Calculated properties

| compound | symmetry | case | theory | remark | result |
|---|---|---|---|---|---|
| NiO6P2 | P-31m, no. 162 | (11-20) surface plane, t_film = 9.0 Å | r2SCAN | not the ground state | E_vac − E_VBM 7.8 eV |
| In2Al3P3As2 | R3m | - | PET-MAD-S 1.6 (machine-learned potential) | - | ΔEf -0.5 eV atom⁻¹ |
| Si8Ti3Zr | Amm2, no. 38 | neutral Va_Si center (next to 2 Si, 4 Ti and 2 Zr), supercell size: 36 atoms, reference: pure elements | PET-OMat-S (machine-learned potential) | - | defect formation energy 1.0 eV |
| Hg4S5Zn | R3m, no. 160 | - | HSE06+D4 | - | theoretical smallest valence-to-conduction band gap at the same k-point 0.639 eV |